First-principles data

monoclinic C10H8Ag3ClN2O4S2 (space group C2/c) by r²SCAN+rVV10 → calculated least direct gap 2.37 eV
monoclinic LiSr2TcN4 (space group P2_1/m) by HSE06 hybrid DFT → calculated least direct gap 2.33 eV, calculated band gap with spin-orbit coupling 2.33 eV
HP2-silicon disulfide by HSE06 hybrid DFT → calculated least direct gap 3.86 eV, calculated band gap with spin-orbit coupling 3.86 eV
Y2MgF8 (space group C2/m) by HSE06 hybrid DFT → calculated least direct gap 9.57 eV, calculated band gap with spin-orbit coupling 9.57 eV
monoclinic CsRaNbS4 (space group P2_1/m) by r²SCAN+rVV10 → calculated least direct gap 2.72 eV, calculated band gap with spin-orbit coupling 2.61 eV
CuMg3O4 (space group Cmmm) by r²SCAN+U → calculated least direct gap 1.55 eV
FrAm(SeO4)2 (space group P-1) by HSE06 hybrid DFT → calculated least direct gap 3.42 eV
CaSbO2I (space group P21/m) by HSE06 hybrid DFT → calculated least direct gap 4.27 eV, calculated band gap with spin-orbit coupling 3.43 eV, calculated least direct gap with spin-orbit coupling 4.12 eV
CsCaIBr2 (space group I4/mcm) by HSE06 hybrid DFT → calculated least direct gap 5.59 eV, calculated band gap with spin-orbit coupling 5.35 eV, calculated least direct gap with spin-orbit coupling 5.35 eV
tetragonal CuAlGeS4 (space group I-4) by HSE06 hybrid DFT → calculated least direct gap 3.03 eV, calculated band gap with spin-orbit coupling 2.92 eV
orthorhombic CsRb2AlSb2 (space group Ibam) by HSE06 hybrid DFT → calculated least direct gap 1.14 eV, calculated band gap with spin-orbit coupling 1.13 eV, calculated least direct gap with spin-orbit coupling 1.13 eV
triclinic MgH2P2O6·4H2O (space group P-1) by HSE06 hybrid DFT → calculated least direct gap 7.53 eV, calculated band gap with spin-orbit coupling 7.13 eV
rhombohedral In3Al2F9 (space group R-3c) by HSE06 hybrid DFT → calculated least direct gap 4.77 eV, calculated band gap with spin-orbit coupling 4.63 eV
rhombohedral La2CdGeO6 (space group R-3) by HSE06 hybrid DFT → calculated least direct gap 4.76 eV, calculated band gap with spin-orbit coupling 4.74 eV
triclinic CoMnP2O7 (space group P1) by HSE06 hybrid DFT → calculated least direct gap 4.57 eV
triclinic KCu2TcBr8 (space group P-1) by HSE06 hybrid DFT → calculated least direct gap 0.91 eV